Al2SSe2 (space group I41md, No. 109) by vdW-DF3-opt2 (remark: doubtful: it includes the strain energy of another functional's geometry) → ΔH_f -0.94 eV atom⁻¹
ZnCo2Si2 (space group P4/mbm, No. 127) by MACE-MPA-0 (machine-learned potential) → ΔH_f -0.31 eV atom⁻¹
CuSc4Mg3 (space group P4/mmm, No. 123) by SOGGA11 → ΔH_f -0.09 eV atom⁻¹
HgCd2ZnS4 (space group P-42m, No. 111) by DFT (LDA) → ΔH_f -0.65 eV atom⁻¹
Ni2W (space group P6/mmm, No. 191) by DFT-PBEsol → ΔH_f -0.07 eV atom⁻¹
HfNb2Mn3 (space group P4/mmm) by PET-OMat-S (machine-learned potential) → ΔH_f -0.16 eV atom⁻¹
NbLu6O12 (space group R-3, No. 148) by MS-PBEl → ΔH_f -3.25 eV atom⁻¹
PtCuIr2 (space group Fm-3m, No. 225) by PET-OMat-S (machine-learned potential) → ΔH_f 0.32 eV atom⁻¹
In2Cu2Te3S (space group C2, No. 5) by PET-OMAD-S (machine-learned potential) → ΔH_f -0.27 eV atom⁻¹
Fe8Pd (space group I4/mmm, No. 139) by vdW-DF2 → ΔH_f 0.03 eV atom⁻¹
Ti5HfC3 (space group P31m, No. 157) by DFT-r2SCAN → ΔH_f -0.74 eV atom⁻¹
GaZnTi2 (space group I4/mmm, No. 139) by DFT-r2SCAN → ΔH_f -0.40 eV atom⁻¹